α-cristobalite SiO2(101) with 4.9 single silanols per nm², reaction O-H* + Si2Cl6 → O-Si(SiCl3)Cl2* + HCl (first ligand exchange; SiCl3 = trichlorosilyl), 1.63 nm² cell | transition-state theory on r2SCAN+rVV10 (remark: this method missed its lab check on barriers) | common logarithm of the rate constant in s⁻¹ for the adsorbed reactant to cross the barrier at 300 °C: 5.8 | common logarithm of the rate constant in s⁻¹ for the adsorbed reactant to cross the barrier at 400 °C: 6.7
otherwise H-covered Si(001)-2×1, reaction Si3H8(g) → Si2H5* + SiH3* (dissociative adsorption) at the two atoms of one dimer (bare Si and bare Si), 2.36 nm² cell | transition-state theory on HSE06-D3(BJ)//r2SCAN+rVV10 with a CCSD(T) cluster correction (remark: r2SCAN+rVV10 missed its lab check on barriers; a lower path may exist) | common logarithm of the rate constant in s⁻¹ for the adsorbed reactant to cross the barrier at 800 °C: 9.6 | common logarithm of the rate constant in s⁻¹ for the adsorbed reactant to cross the barrier at 1000 °C: 10.1